Calculated properties

KNi2Se2 (I4/mmm), (100) surface, 3.9 Å film / r2SCAN / work function 4.5 eV
HgGeSb2(11-20) surface (R3m, rhombohedral), slab thickness = 9.0 Å / PBE (remark: doubtful) / work function 4.4 eV
MgCuAl2, (001) film, about 7 Å thick, with Si for the outermost Al / PBE / work function 3.5 eV
rutile IrO2(100) surface, slab thickness = 17.9 Å / optB86b-vdW / work function 6.3 eV
WTaSi4(100) surface (Cmmm, orthorhombic), slab thickness = 9.2 Å / PBE / work function 4.2 eV
AcH2 (Fm-3m), (111) surface, 16.9 Å film / r2SCAN+rVV10 / work function 2.3 eV
ZrNi4As2 (P42/mnm), (001) surface, 9.3 Å film / PBEsol / work function 4.6 eV
ordered In0.25Ga0.75Se, Ge_In center in a sheet, 1-in-4 replacement / r2SCAN (remark: doubtful: a missing or small moment may come from starting with too little spin, or none) / work function 4.1 eV
TiNbSi2(100) surface (Immm, orthorhombic), slab thickness = 5.4 Å / PBEsol / work function 4.2 eV
WRuO4(100) surface (Cmmm, orthorhombic), slab thickness = 13.6 Å / r2SCAN / work function 5.8 eV
TiNi2AuZn2 (P4mm), (110) surface, 8.4 Å film / r2SCAN+rVV10 (remark: doubtful) / work function 4.7 eV
TaC, thin film exposing the (110) face, ca. 9 Å thick / r2SCAN / work function 3.9 eV
ZrCuSiAs(100) surface (P4/nmm, tetragonal), slab thickness = 5.5 Å / PBE / work function 4.5 eV
MgCuAs(001) surface (P4/nmm, tetragonal), slab thickness = 19.0 Å / RPBE / work function 3.2 eV
Ru2N(11-20) surface (R-3m, rhombohedral), slab thickness = 6.8 Å / WC / work function 4.4 eV
Ga2AuBi3(11-20) surface (P6/mmm, hexagonal), slab thickness = 8.2 Å / PBE / work function 3.9 eV
Ru2GaAl (P4/mmm), (110) surface, 8.4 Å film / PBE / work function 4.5 eV
LaB5P(110) surface (P4mm, tetragonal), slab thickness = 11.9 Å / PBE (remark: doubtful: the cells may differ in a second way, such as a distortion that only some of them made, so their differences needn't come from the stated change) / work function 3.9 eV
ZrVAs2Cl2 (Pm, monoclinic), nanosheet, 2 ML / LDA (remark: doubtful) / work function 5.2 eV
C11b Zr2Pd(100) surface, slab thickness = 8.3 Å / WC / work function 3.7 eV
NbP(110) surface (I41md, tetragonal), slab thickness = 4.7 Å / PBE / work function 4.7 eV
CrSi (P213), (001) surface, 9.1 Å film / LDA (remark: doubtful) / work function 4.5 eV [measured: CrSi (P213): work function = 3.47 eV (298 K)]
HfNb2VC4(11-20) surface (R3m, rhombohedral), slab thickness = 7.9 Å / PBE / work function 3.7 eV
NiFe(100) surface (C2/m, monoclinic), slab thickness = 16.5 Å / r2SCAN / work function 4.9 eV
Fe2Co, thin film exposing the (010) face, approximately 8 Å thick, {110} in cubic notation, with copper replacing the outermost iron / r2SCAN / work function 4.7 eV
PtNiZn2, thin film exposing the (110) face, approximately 9 Å in thickness, {101}-oriented with respect to the parent tetragonal axes / PBE / work function 4.8 eV
Ti2VC2N(110) surface (I4mm, tetragonal), slab thickness = 4.2 Å / revPBE / work function 3.2 eV
MnP-type NiSi(100) surface (Pnma, orthorhombic), slab thickness = 10.3 Å / WC / work function 4.7 eV [measured: NiSi (Pnma): work function = 4.84 eV]
Ag2CuAl2(001) surface (C2/m, monoclinic), slab thickness = 9.3 Å / PBE / work function 4.2 eV
TaAsBr (R3m, rhombohedral), nanosheet, 1L / PBEsol (remark: doubtful) / work function 3.8 eV
WC-type NbN (P-6m2), (11-20) surface, 8.8 Å film / PBEsol / work function 4.1 eV [measured: NbN (phase not stated): work function = 3.92 eV]
RuAg2 (Fm-3m), (111) surface, 10.8 Å film / PBEsol / work function 4.9 eV